Calculated properties

formula, system, theory, remark, result
clean c-TaN(100) with a distorted structure, "surface Ta atom (bonded to 5 N, and to O of the adsorbate; 0.7 Å below the adsorbate-free surface's top heavy atom) beside intact adsorbed H2O, coverage 0.65 × 10¹⁴ cm⁻²", RPBE ΔSCF on r2SCAN+rVV10 geometries, "its lab check passed, but had no case like this; the thin slab distorts; the surface is metastable, as it has a lower form; the slab is probably too thin, so it may be 0.4 eV off; its calibration, in a metal, may not carry over; at best metastable, as a reacted form is lower", "Ta 4f7/2 binding energy (referenced to the Fermi level, calibrated to one measured line) 23.78 eV"
α-cristobalite SiO2(101) surface with 4.9 single silanol groups per nm², "Ta atom (in Cl3HTa; bonded to H and 3 Cl, and to 2 O of the surface) of the adsorbed product of the step O-TaCl4* + SiH4 → O-TaHCl3* + SiH3Cl (earlier: TaCl5 binds at O-H and loses Cl as HCl), coverage 0.61 × 10¹⁴ cm⁻²", r2SCAN ΔSCF on r2SCAN+rVV10 geometries, "its lab check passed, but had no case like this; its calibration, in a metal, may not carry over; the product may have lower forms; less sure for a transition metal in a compound", tantalum 4f7/2 ionisation energy referred to the adsorbate-free surface's vacuum level after calibration against a single measured line 32.65 eV
"O-covered Mo(110) (0.50 ML, threefold sites, 2×1)", "Ta atom (in C8H24N4Ta; bonded to 4 N, and to 2 O of the surface) of reacted Ta(NMe2)5 (split into C8H24N4Ta (on Mo and O) and C2H6N (on Mo)), coverage 0.89 × 10¹⁴ cm⁻²", RPBE ΔSCF on r2SCAN+rVV10 geometries, "its lab check passed, but had no case like this; its calibration, in a metal, may not carry over; other products may be lower; less sure for a transition metal in a compound", "Ta 4f7/2 binding energy (referenced to the Fermi level, calibrated to one measured line) 24.93 eV"
bare W(110), "Ta atom (in C8H24N4Ta; bonded to 4 N, and to 2 W of the surface) of reacted Ta(NMe2)5 (split into C8H24N4Ta (on W) and C2H6N (on W)), coverage 0.88 per nm²", RPBE ΔSCF on r2SCAN+rVV10 geometries, "its lab check passed, but had no case like this; its calibration, in a metal, may not carry over; other products may be lower; less sure for a transition metal in a compound", "Ta 4f7/2 binding energy (referenced to the Fermi level, calibrated to one measured line) 23.28 eV"
bare Rh(111), "Ta atom (bonded to 5 N, and to 2 Rh of the surface) of intact adsorbed Ta(NMe2)5, coverage 1.01 per nm²", PBEsol ΔSCF on r2SCAN+rVV10 geometries, "its lab check passed, but had no case like this; its calibration, in a metal, may not carry over; at best metastable, as a reacted form is lower; less sure for a transition metal in a compound", "Ta 4f7/2 binding energy (referenced to the Fermi level, calibrated to one measured line) 24.04 eV"
gaseous pentamethoxotantalum (Ta(OMe)5), "Ta atom (bonded to 5 O), isolated molecule", HSE06 ΔSCF on r2SCAN+rVV10 geometries, "its lab check passed, but lacked some of these elements; its calibration, in a metal, may not carry over; less sure for a transition metal in a compound", vacuum-referenced Ta 4f7/2 core-level binding energy calibrated against one experimental peak 31.46 eV
clean NiAl(110) surface, "Ta atom (bonded to 5 Cl, and to Ni of the surface) of intact adsorbed TaCl5, coverage 1.08 × 10¹⁴ cm⁻²", r2SCAN ΔSCF on r2SCAN+rVV10 geometries, "its lab check passed, but had no case like this; its calibration, in a metal, may not carry over; less sure for a transition metal in a compound", "Ta 4f7/2 binding energy (referenced to the Fermi level, calibrated to one measured line) 24.63 eV"
bare TaC(100), surface Ta atom (bonded to 5 C; 0.2 Å below the surface's top heavy atom; one of 13 alike), PBEsol ΔSCF on r2SCAN+rVV10 geometries, "its lab check passed, but had no case like this; its calibration, in a metal, may not carry over", "Ta 4f7/2 binding energy (referenced to the Fermi level, calibrated to one measured line) 23.31 eV"
clean (100) surface of silicon with p(2×2) ordering of buckled dimers, "Ta atom (in Cl4Ta; bonded to 4 Cl, and to Si of the surface) of reacted TaCl5 (split into Cl4Ta (on Si) and Cl (on Si)), coverage 0.85 × 10¹⁴ cm⁻²", HSE06 ΔSCF on r2SCAN+rVV10 geometries, "its lab check passed, but had no case like this; its calibration, in a metal, may not carry over; other products may be lower; less sure, as electrons probably drifted into a level that the hole pulls down; less sure for a transition metal in a compound", tantalum 4f7/2 ionisation energy referred to the adsorbate-free surface's vacuum level after calibration against a single measured line 30.23 eV
"InGaZnO4 (amorphous, bare surface)", "Ta atom (in C10H30N5Ta; bonded to 5 N, and to O of the surface) of reacted Ta(NMe2)5 (split into C8H24N4Ta (on Ga and O) and C2H6N (on Ga)), coverage 0.86 × 10¹⁴ cm⁻²", HSE06 ΔSCF on r2SCAN+rVV10 geometries, "its lab check passed, but had no case like this; one small patch, and a learned potential made the glass; its calibration, in a metal, may not carry over; other products may be lower; less sure for a transition metal in a compound", tantalum 4f7/2 ionisation energy referred to the adsorbate-free surface's vacuum level after calibration against a single measured line 30.89 eV
clean RuAl(110) surface, "Ta atom (bonded to 5 Cl, and to Al of the surface) of intact adsorbed TaCl5, coverage 1.00 × 10¹⁴ cm⁻²", r2SCAN ΔSCF on r2SCAN+rVV10 geometries, "its lab check passed, but had no case like this; its calibration, in a metal, may not carry over; at best metastable, as a reacted form is lower; less sure for a transition metal in a compound", "Ta 4f7/2 binding energy (referenced to the Fermi level, calibrated to one measured line) 24.49 eV"
bare Ta(110), "surface Ta atom (bonded to 10 Ta, and to 2 C and 2 O of the adsorbate; level with the adsorbate-free surface's top heavy atom) beside the adsorbed product of the step Ru(dmbd)(CO)3 → Ru(dmbd)(CO)2* + CO* (dmbd = 2,3-dimethylbutadiene), coverage 0.81 per nm²", RPBE ΔSCF on r2SCAN+rVV10 geometries, "its lab check passed, but had no case like this; the product may have lower forms", "Ta 4f7/2 binding energy (referenced to the Fermi level, calibrated to one measured line) 22.35 eV; ΔE_B(Ta 4f7/2) relative to the substrate line 0.78 eV"